Simulation summary

* pristine (101) face of TiO₂ in the anatase structure, ordered monolayer of the carboxylic acid C12H24O3 (R-COOH → RCOO* + H*, R = 11-hydroxyundecyl, H* on a surface anion), 5.17 molecules per nm², 2 per cell: optB88-vdW on rev-vdW-DF2 geometries (remark: not checked against measurements) grafting energy per molecule from the vapour onto the ungrafted surface (favourable when negative) -2.73 eV
* amorphous In-Ga oxide (In:Ga = 1:5), Ga atom (bonded to 4 O; 3.57 Å from the defect) at an O vacancy (charge +2; the missing O was bonded to 3 Ga; nearest metals Ga at 1.6 Å, Ga at 2.4 Å, Ga at 3.1 Å, In at 3.3 Å and Ga at 3.6 Å): HSE06 on r²SCAN geometries (remark: such values missed their lab check; a learned potential made the glass; includes a lasting rearrangement of the glass) quadrupole interaction constant C_Q of the ⁷¹Ga nucleus -28.3 MHz
* reaction AlH3(N(CH3)3)* → AlH2(N(CH3)3)* + H* on Mo(110) precovered with 2.9 (CH3)3CN per nm², 1.75 nm² cell: harmonic transition-state theory on RPBE//rev-vdW-DF2 (remark: may be too fast, as any rise to the separated fragments isn't counted) log10(reaction probability per collision from the gas) at 300 °C, site blocking by the layer ignored -1.1
* InP (F-43m), interstitial Be at the In core of the 90° Shockley partial, Burgers vector 1/6⟨112⟩, line along ⟨110⟩, glide plane (111), core structure: glide set, with the double-period reconstruction, one defect per 16.7 Å of line: HSE06 on r²SCAN geometries (remark: the same calculation in r2SCAN missed its lab check in Si; the clean core has a lower form, which was corrected for; the core shifts or is rebuilt, so it depends on the defects' spacing; includes the potential of a charged line, which depends on the cell) binding energy to the dislocation (positive = attractive) at a Fermi level 0.82 eV above the VBM 1.55 eV, binding energy to the dislocation (positive = attractive) at a Fermi level 1.35 eV above the VBM 1.55 eV